Simulation summary

CrGa$_4$Ge in P4/mmm | r²SCAN | net moment: 0.00 μB/atom
InGe2Sb in I-42d | r²SCAN+rVV10 | net moment: 0.00 μB/atom